* Al(CH3CH(CH2)CH3)* + H* → Al* + CH3CH(CH3)CH3* at the Al-terminated NiAl(100) surface: optB88-vdW//rev-vdW-DF2 (remark: the same calculation in rev-vdW-DF2 missed its lab check) activation energy relative to the separately adsorbed reactants 1.97 eV
* reaction ZrCp2Cl2* + AlCl2* → ZrCp2Cl* + AlCl3* on Al-terminated D023-ZrAl3(110): optB88-vdW//rev-vdW-DF2 (remark: the same calculation in rev-vdW-DF2 missed its lab check; a lower minimum lies just before the saddle; the top lies below the separated reactants or products) activation energy relative to the separately adsorbed reactants -0.25 eV
* the reaction RuCl4* + Si* → RuCl3* + SiCl* on Ru(0001) precovered with 11.8 Si per nm², 1.02 nm² cell: RPBE//rev-vdW-DF2 (remark: it may split as it lands; the layer has a lower arrangement that the search missed; the barrier may be too high, as the path starts above the reactants' lowest state; the surface itself rearranges; a lower path, on which other bonds change too, may exist; only an estimate, as no saddle converged) activation energy relative to the separately adsorbed reactants 1.45 eV
* elementary step Rh(CH2CHCH2)(CO)2* + O* ⟶ Rh(CO)2* + CH2CH(CH2)O* on O-precovered Rh(211) at 7.5 O per nm², 1.07 nm² cell: RPBE//rev-vdW-DF2 (remark: the layer rearranges into a higher form than its reference, and a lower one may exist; the barrier may be too low, as DFT didn't follow the whole path; DFT didn't follow the whole path) activation energy relative to the separately adsorbed reactants 1.87 eV
* reaction Ir(acac)3* + O* → Ir(CH3C(O)CC(CH3)O)(acac)2* + OH* on Ir(211) precovered with 5.5 O per nm², 1.82 nm² cell, acac: acetylacetonate: RPBE//rev-vdW-DF2 (remark: the layer rearranges into a higher form than its reference, and a lower one may exist; the search may have missed a lower arrangement of the layer) activation energy relative to the separately adsorbed reactants 1.10 eV
* the reaction Ni(CH2CHCH2)2* + H* → Ni(CH2CHCH2)* + CH3CHCH2* on Al-terminated Ni2Al3(10-11): r2SCAN+rVV10//rev-vdW-DF2 (remark: the same calculation in rev-vdW-DF2 missed its lab check; a lower path, on which other bonds change too, may exist; an earlier saddle may be higher) activation energy relative to the separately adsorbed reactants 1.35 eV
* elementary step BH3* + F* ⟶ BH2* + HF* on F-precovered Mo(321) at 10.8 F per nm², 1.11 nm² cell: r2SCAN+rVV10//rev-vdW-DF2 (remark: the same calculation in rev-vdW-DF2 missed its lab check on clean surfaces' barriers; the layer rearranges into a higher form than its reference, and a lower one may exist) activation energy relative to the separately adsorbed reactants 1.30 eV
* surface reaction IrCl(CO)3* + H* → Ir(CO)3* + HCl* on an Al/Ir-terminated IrAl(110) slab precovered with 7.8 H adatoms per nm², 1.02 nm² cell: r2SCAN+rVV10//rev-vdW-DF2 (remark: the same calculation in rev-vdW-DF2 missed its lab check on clean surfaces' barriers; a bond is so stretched that an adsorbate may be little more than its pieces; an adsorbed state may be short-lived; the layer rearranges into a higher form than its reference, and a lower one may exist) activation energy relative to the separately adsorbed reactants 1.54 eV